First-principles data

We ran r2SCAN-D4//ωB97X-D3(BJ) on the gas-phase dissociation GaMe2(OPh) → GaMe(OPh) + CH3 (remark: not checked against measurements) and found that its bond strength (BDE, 0 K) is 2.96 eV. We ran ωB97M-V//ωB97X-D3(BJ) on the gas-phase dissociation TiMeF2 → TiF2 + CH3 (remark: not checked against measurements) and found that its bond strength (BDE, 0 K) is 2.77 eV. When the gas-phase dissociation GeCl3(Me-amd) → GeCl2(Me-amd) + Cl (Me-amd: N,N'-dimethylacetamidinato) is calculated with B2GP-PLYP-D3(BJ)//ωB97X-D3(BJ) (remark: not checked against measurements), the bond strength (BDE, 0 K) is 3.76 eV. When the gas-phase dissociation Si(NEt2)(OMe)3 → Si(OMe)3 + NEt2 is calculated with r2SCAN-D4//ωB97X-D3(BJ) (remark: not checked against measurements), the bond strength (BDE, 0 K) is 3.95 eV. When the gas-phase dissociation EtCOOH → CH3CH2CO2 + H (parent molecule: propionic acid) is calculated with PBE0-D3(BJ)//ωB97X-D3(BJ) (remark: not checked against measurements), the bond strength (BDE, 0 K) is 4.44 eV. When the gas-phase dissociation Al(iPr)3 → Al(iPr)2 + iPr is calculated with PBE0-D3(BJ)//ωB97X-D3(BJ) (remark: not checked against measurements), the bond strength (BDE, 0 K) is 2.82 eV. We ran r2SCAN-D4//ωB97X-D3(BJ) on the splitting of a free TaCl₃ molecule into neutral TaCl₂ and Cl fragments (remark: not checked against measurements; a ground state's spin is unsure) and found that its bond strength (BDE, 0 K) is 4.91 eV. We ran r2SCAN-D4//ωB97X-D3(BJ) on the gas-phase dissociation [Cu(iPr-amd)]2 → Cu(iPr-amd) + Cu(iPr-amd) (iPr-amd: N,N'-diisopropylacetamidinato) (remark: not checked against measurements) and found that its bond strength (BDE, 0 K) is 4.77 eV. When the gas-phase dissociation SnMeF3 → SnMeF2 + F is calculated with CCSD(T)//ωB97X-D3(BJ) (remark: not checked against measurements), the bond strength (BDE, 0 K) is 4.98 eV. We ran B2GP-PLYP-D3(BJ)//ωB97X-D3(BJ) on the gas-phase dissociation SiMe3(OMe) → SiMe3 + OCH3 (remark: not checked against measurements) and found that its bond strength (BDE, 0 K) is 5.03 eV. We ran ωB97M-V//ωB97X-D3(BJ) on the splitting of a free SiCl(NH₃) molecule into neutral Si(NH₃) and Cl fragments (remark: not checked against measurements) and found that its bond strength (BDE, 0 K) is 4.40 eV. When the splitting of a free TiHF molecule into neutral TiH and F fragments is calculated with r2SCAN-D4//ωB97X-D3(BJ) (remark: not checked against measurements), the bond strength (BDE, 0 K) is 6.32 eV.